First-principles data

SCAN+rVV10 run on NiAs-type ScTe (P63/mmc), manganese atom occupying a scandium lattice site, 1 in 18 (remark: doubtful: it includes the strain energy of another functional's geometry) finished: substitutional energy = 1.53 eV